Computed values

Q: What does DFT-HSE06 give for the C_{B}–v_{B} complex in c-BN (charge -1, spin 1/2, about Cs symmetry, nucleus: B with 4 N at 1.51 to 1.59 Å, 1.51 Å from the atom with the most spin) (remark: in a test radical the isotropic part was over 25% off the all-electron value)?
A: The boron-11 hyperfine tensor eigenvalue closest to zero is -13.9 MHz, the intermediate-magnitude principal value of A(¹¹B) is -21.9 MHz, the ¹¹B principal hyperfine component Azz (largest in magnitude) is -22.6 MHz and the core spin-polarisation contribution to the ¹¹B Fermi contact term is 2.22 MHz.